Computed values

compound	space group	functional	net magnetic moment μ [μB/atom]
Sb2TeSe2	C2/m	r²SCAN+rVV10	0.00